Simulation summary

When BaF$_{2}$ (110) deposited on PbSe (110), lattice match 3 is calculated with r2SCAN+rVV10, the interface separation energy is 0.387 J m⁻², the minimum atom–atom distance between film and substrate is 2.40 Å and the interface dipole barrier is -1.25 eV.
We ran r2SCAN+rVV10 with HSE06 band edges on the KF (100)/AgTcO$_{4}$ (001) interface and found that its valence band offset E$_{v}$(KF) − E$_{v}$(AgTcO$_{4}$) is -1.65 eV and its conduction band offset E$_{c}$(KF) − E$_{c}$(AgTcO$_{4}$) is 4.23 eV.
We ran r2SCAN+rVV10 with HSE06 band edges on the hexagonal CdSe (0001)A/SnSb$_{2}$Te$_{4}$ (0001) interface and found that its valence band offset E$_{v}$(CdSe) − E$_{v}$(SnSb$_{2}$Te$_{4}$) is -0.474 eV and its conduction band offset E$_{c}$(CdSe) − E$_{c}$(SnSb$_{2}$Te$_{4}$) is 0.765 eV.
When CaSe (100) deposited on cubic CuI (110), lattice match 2 is calculated with r2SCAN+rVV10, the interface separation energy is 0.469 J m⁻², the minimum atom–atom distance between film and substrate is 2.40 Å and the interface dipole barrier is -1.24 eV.
When F-43m InP(111)B on R-3c Al2O3(0001) is calculated with r2SCAN+rVV10 with HSE06 band edges, the valence band offset E$_{v}$(InP) − E$_{v}$(Al$_{2}$O$_{3}$) is 2.38 eV and the conduction band offset E$_{c}$(InP) − E$_{c}$(Al$_{2}$O$_{3}$) is -4.44 eV.
We ran r2SCAN+rVV10 on Ti (0001) deposited on Cu$_{3}$AsS$_{4}$ (110) (remark: this method failed a lab check: work of separation) and found that its interface separation energy is 4.01 J m⁻².
When the NiO (100)/BaSnO$_{3}$ (100) interface is calculated with r2SCAN+rVV10 with HSE06 band edges, the valence band offset E$_{v}$(NiO) − E$_{v}$(BaSnO$_{3}$) is 1.33 eV and the conduction band offset E$_{c}$(NiO) − E$_{c}$(BaSnO$_{3}$) is 3.37 eV.
We ran r2SCAN+rVV10 with HSE06 band edges on the cubic CdSe (100)/Cu$_{2}$CdSiTe$_{4}$ (001) interface and found that its valence band offset E$_{v}$(CdSe) − E$_{v}$(Cu$_{2}$CdSiTe$_{4}$) is -0.423 eV and its conduction band offset E$_{c}$(CdSe) − E$_{c}$(Cu$_{2}$CdSiTe$_{4}$) is -0.172 eV.
We ran r2SCAN+rVV10 on P-3m1 Mg3Sb2(10-11) on P63mc CdS(10-10) and found that its interface separation energy is 0.675 J m⁻², its minimum atom–atom distance between film and substrate is 2.42 Å and its interface dipole barrier is -1.05 eV.
When the TiN (100)/monolayer MoS$_{2}$ contact is calculated with r2SCAN+rVV10, the unrelaxed interfacial cleavage energy is 0.733 J m⁻², the interlayer distance is 2.91 Å, the WF of the contact is 2.90 eV and the vacuum level with the sheet relative to that without it is 1.45 eV.
When CaF$_{2}$ (110) deposited on Sb$_{2}$Se$_{3}$ (101) is calculated with r2SCAN+rVV10, the interface separation energy is 0.221 J m⁻², the minimum atom–atom distance between film and substrate is 2.66 Å and the interface dipole barrier is -0.836 eV.
We ran r2SCAN+rVV10 on ScGe$_{2}$ (021) deposited on CaIn$_{2}$P$_{2}$ (10$\bar{1}$0) and found that its minimum atom–atom distance between film and substrate is 2.35 Å and its interface dipole barrier is 0.860 eV.
When Na (100) deposited on KF (100) is calculated with r2SCAN+rVV10 (remark: this method failed a lab check: work of separation), the interface separation energy is 0.180 J m⁻².
When I4/mmm In(110) on P63/mmc InSe(0001) is calculated with r2SCAN+rVV10 with HSE06 band edges (remark: this method failed a lab check: a barrier's change between two metals on one substrate), the electron injection barrier is -0.142 eV and the hole injection barrier is 1.26 eV.
When MoSi$_{2}$ (001) deposited on BaS (100), lattice match 2 is calculated with r2SCAN+rVV10, the minimum atom–atom distance between film and substrate is 2.41 Å and the interface dipole barrier is 2.40 eV.
When In (101) deposited on PbF$_{2}$ (110) is calculated with r2SCAN+rVV10 (remark: this method failed a lab check: work of separation), the interface separation energy is 0.373 J m⁻².